K3Ag2F7 (Ccce), neutral F vacancy (site 2 of 3), 24-atom cell, from the pure elements / vdW-DF-cx (remark: doubtful: it includes the strain energy of another functional's geometry) / energy of formation: 3.20 eV
zinc-blende InP, Er replacing In, substitution level 1/16 / DFT-PBEsol / total magnetic moment per cell: 2.96 μB / largest atomic spin magnetic moment: 2.657 μB
Ni₃AuIn₂ (#187) / r²SCAN+rVV10 / density of electronic states g(E) within roughly 0.4 eV on either side of the Fermi level: 0.662 states/eV per atom
(100) AuAg surface (#51), d_slab = 11.9 Å / DFT (r2SCAN) / computed electronic band gap: 0.00 eV
(001) CaZnAs surface (#12), d_slab = 12.7 Å / SG4 / ionization energy: 3.02 eV
(100) Mg₄RhCu surface (#97), d_slab = 12.6 Å / PET-MAD-S 1.6 (machine-learned potential) / surface energy γ: 1.37 J/m²
TiBr₂, vanadium replacing Ti in a sheet, 12.5% V doping / DFT-PBEsol / total magnetic moment per cell: 0.973 μB / largest atomic spin magnetic moment: 0.422 μB
Sr2PtZn3Ga4 (P-4m2) / r²SCAN+SOC / density of electronic states g(E) within roughly 0.4 eV on either side of the Fermi level: 0.415 states/eV per atom
RhAg8 (I4/mmm), (001) surface, 8.1 Å film / hybrid DFT (HSE06) / computed electronic band gap: 0.00 eV
Mn₄SnO₈ (#12), P replacing O (site 2 of 3), substitution level 1/16 / hybrid DFT (HSE06) (remark: not the ground state) / mean dopant–neighbour distance over the 3 closest atoms: 2.211 Å / relative variation of the volume per atom: -3.546 %
Mg3Cd4S6Se (Cm), neutral Cd vacancy (site 4 of 4), 28-atom cell / vdW-DF2 (remark: doubtful: the moment doesn't fit the electron count, so bands are partly filled on this k-mesh) / total magnetic moment per cell: 1.471 μB / largest atomic spin magnetic moment: 0.277 μB
(010) orthorhombic KCNS surface, d_slab = 16.4 Å / vdW-DF-C09 / ionization energy: 5.76 eV
Na₂NiH₄ (#139), neutral Na vacancy, supercell size: 35 atoms / DFT (r2SCAN) / density of electronic states g(E) within roughly 0.4 eV on either side of the Fermi level: 0.138 states/eV per atom
MoRuGe (P-6m2), (11-20) surface, 8.4 Å film / rev-vdW-DF2 (remark: doubtful: it includes the strain energy of another functional's geometry) / surface energy γ: 2.37 J/m²
(112̄0) ordered Mg₀.₅Cd₀.₅S surface (#160), d_slab = 8.1 Å / DFT-PBEsol / conduction band minimum below the vacuum level: 3.90 eV
(112̄0) NiAgCu₂ surface (#160), d_slab = 5.3 Å / HISS / computed electronic band gap: 0.00 eV
(001) Ir₂NiO₆ surface (#136), d_slab = 4.6 Å / DFT (r2SCAN) (remark: doubtful) / computed electronic band gap: 0.00 eV
Rb2NaZrOF5 (I4mm) / DFT-PBEsol / volume: 16.1 Å³ per atom
Sc₂Sn₃Bi (#141), Zn replacing Sn (next to 2 Bi, 6 Sc and 4 Sn), substitution level 1/12 / r²SCAN+rVV10+SOC / density of electronic states g(E) within roughly 0.4 eV on either side of the Fermi level: 0.440 states/eV per atom
Sc₃Ir₂Cu (#65), neutral Ir vacancy, supercell size: 24 atoms / r²SCAN+SOC / density of electronic states g(E) within roughly 0.4 eV on either side of the Fermi level: 0.530 states/eV per atom
(110) V₂Rh₃ surface (#71), d_slab = 4.3 Å / r²SCAN+SOC / surface energy γ: 2.15 J/m²
TiNi₄P₂ (#136), As replacing P, substitution level 1/8 / DFT (r2SCAN) / cell parameter a: 6.800 Å / c-axis lattice parameter: 3.531 Å / mean dopant–neighbour distance over the 6 closest atoms: 2.303 Å / relative variation of the volume per atom: 1.252 %
Co2ZnSi (P4/mmm) / DFT-PBEsol / formation energy: -0.44 eV per atom
TeSe₂, S replacing Se in a sheet, substitution level 1/24 / hybrid DFT (HSE06) / computed largest gap near EF: 0.943 eV / computed E_gap (HOMO-LUMO): 0.943 eV